First-principles data

Formula  Symmetry  System  Theory  Remark  Result
non-crystalline SiO2 carrying 4.1 OH per nm² of surface  -  surface O atom (bonded to H and Si, and to In of the adsorbate; donating an H bond to O; 0.3 Å below the adsorbate-free surface's top heavy atom) beside intact adsorbed InCl3, adsorbate coverage of 0.69 per nm²  r2SCAN on r2SCAN+rVV10 geometries  one small patch, and a learned potential made the glass; the surface is metastable, as it has a lower form  ground-state Bader charge of O -1.50 e; Bader charge of O with the core hole (hole charge included) -0.90 e
the aqueous reaction HCl + In(OH)2(AsH2)(H2O) → AsH3 + InCl(OH)2(H2O)  -  undissociated molecules at 1 mol/L in pure water, no explicit solvent  PBE0-D3(BJ)/SMD//B3LYP-D4  checked against only a few measurements  reaction free energy at 25 °C -43.0 kJ mol⁻¹
a-Si3N4 slab terminated by NH2 (4.3 nm⁻²) and NH (4.3 nm⁻²)  -  bis(tert-butylimido)bis(dimethylamido)molybdenum adsorbed on a full inhibitor layer of acetylacetone (enol) (bound by Hacac + NH2* → C5H7O2* + NH3; 3.4 per nm²), surface cell area 1.16 nm², p = 10 Pa  transition-state theory on HSE06-D3(BJ)//r2SCAN+rVV10  not checked against measurements; crowded by its periodic images; one patch of a glass that a learned potential made; the slab has a lower form; with estimated vibrations  log10 of the equilibrium fractional coverage of the molecular (non-dissociated) precursor state at 250 °C, ignoring its reactions -8.1
corundum (Al2O3)  -  pair made of a C substitutional on O and a N substitutional on O, charge 0, spin 1/2, about C1 symmetry, nucleus: C with 1 N at 1.54 Å and 3 Al at 1.94 to 2.04 Å, part of the defect and with the most spin  HSE06 hybrid DFT  -  ¹³C hyperfine tensor eigenvalue with the smallest absolute value -11.3 MHz; principal ¹³C hyperfine coupling constant of intermediate magnitude -12.8 MHz; ¹³C hyperfine tensor eigenvalue with the largest absolute value 172 MHz; core spin-polarisation contribution to the ¹³C Fermi contact term -69.2 MHz
a 4-atom Ir cluster on monolayer MoS2  -  lowest form found, unreacted with the surface  r2SCAN+rVV10  this method missed its lab check; rests on an intact structure that is metastable against reacting with the surface  energy to remove one atom from the cluster as an isolated adatom 2.25 eV; energy cost of dividing into two surface-bound clusters with 2 and 2 atoms 2.83 eV
Cu2SnTe3  #44  r2SCAN-relaxed structure, a < c < b  r2SCAN meta-GGA  without dispersion, so weakly bound layers or chains may lie too far apart; its Fermi surface is small, so slight doping could change this greatly; it has a gap, or nearly one, in some functional, so may be no metal  areal ballistic conductance for transport normal to the (001) plane 0.0291 ×10¹⁵ S/m²; areal ballistic conductance for transport normal to the (100) plane 0.0372 ×10¹⁵ S/m²; areal ballistic conductance for transport normal to the (010) plane 0.0210 ×10¹⁵ S/m²; areal ballistic conductance for transport normal to the (110) plane 0.0360 ×10¹⁵ S/m²; areal ballistic conductance for transport normal to the (101) plane 0.0360 ×10¹⁵ S/m²; areal ballistic conductance for transport normal to the (011) plane 0.0290 ×10¹⁵ S/m²
initially bare cubic TaN(100), after replacing 10.4 N per nm² by O  -  A = 0.77 nm² per surface cell  r2SCAN+rVV10  a rebuilt layer, which a real surface needn't reach; the starting surface has a lower form  average Bader charge, before surface modification, on surface Ta atoms that receive 2 added O 1.90 e; mean Bader charge of surface Ta bonded to 2 added O, after modification 2.02 e; mean interatomic distance, prior to modification, along the Ta–N back bonds that stay intact, for surface Ta binding 2 added O 2.219 Å; ⟨d(Ta–N)⟩ of the intact back bonds after modification for surface Ta bonded to 2 of the added O atoms 2.154 Å
gas-phase reaction Ta(OMe)5 + SiH4 → TaH(OMe)4 + SiH3(OMe)  -  -  ωB97M(2)//PBE0-D3(BJ)  not checked against measurements  enthalpy of reaction at 298 K 46.9 kJ mol⁻¹
monoclinic Ga2O3  -  N at an interstitial site, charge -1, at a 3-fold site of O, Cs symmetry, atom: the defect's N, with 1 O and 3 Ga as neighbours  r2SCAN meta-GGA  -  on-site IFC along the stiffest principal axis (rest of the lattice fixed) 29.1 eV/Å²; on-site force constant along the intermediate principal axis (all other atoms fixed) 25.3 eV/Å²; self-force constant along the softest principal axis with the rest of the lattice frozen 16.6 eV/Å²
a Si dangling bond (backed by three C) near the interface of SiO2 on the polar faces of 4H-SiC  -  0.8 Å into the 4H-SiC from interface 1, the Si face, (0001), of 4H-SiC against SiO2, total charge -1, reaction: Si-H + H in a bond of the channel → bare Si + H2  HISS  one path at one site in one model; the bonds that change differ from those named; an end point may not be fully relaxed; the path dips below its end; the reactants have a lower arrangement; the same calculation in HSE06 missed its lab check  reaction energy, ΔE -0.67 eV
polar orthorhombic HfO2 (space group Pca2_1) with 12.5% of the cations replaced by Y and 12.5% by Ta  -  no applied stress, random alloy modelled by one Hf24Y4Ta4O64 SQS, single-domain, axis convention: 1 the longest axis, 3 parallel to P on the fluorite-referenced branch  r2SCAN+rVV10  not checked against measurements  elastic stiffness constant C11 371 GPa; elastic stiffness constant C22 397 GPa; elastic stiffness constant C33 380 GPa; elastic stiffness constant C23 129 GPa; elastic stiffness constant C13 110 GPa; elastic stiffness constant C12 146 GPa
Ru(10-11) surface reaction Ru(acac)3* → Ru(CH3C(O)CHC(CH2)O)(acac)2* + H*  -  acac: acetylacetonate  harmonic transition-state theory on optB88-vdW//rev-vdW-DF2  the same calculation in rev-vdW-DF2 missed its lab check on barriers; the barrier may be far too high, as the path may not begin at the reactant's lowest pose  log10 of the reactive sticking coefficient at 300 °C 0.0